[LDA] LuScSi2O7 (No. 5): ΔH_mix relative to Sc2Si2O7 (C2/m) and Lu2Si2O7 (C2/m) = 0.076 meV atom⁻¹